First-principles data

r2SCAN run on Ba3Nb2O7 in I4/mmm, No. 139 finished: resistivity at 300 K of a square wire 8 nm wide in r2SCAN, with any correction for spin-orbit coupling = 24.0 μΩ cm, Drude lifetime of the electrons at 300 K in r2SCAN, with any correction for spin-orbit coupling = 21.8 fs, phonon-limited resistivity at 77 K by Ziman's formula in r2SCAN, with any correction for spin-orbit coupling = 1.41 μΩ cm, plasma energy in r2SCAN, with any correction for spin-orbit coupling = 3.32 eV, rise of the phonon-limited resistivity with temperature at 300 K in r2SCAN, with any correction for spin-orbit coupling = 0.472 % per K, ratio of the highest to the lowest resistivity by direction in r2SCAN, with any correction for spin-orbit coupling = 16.54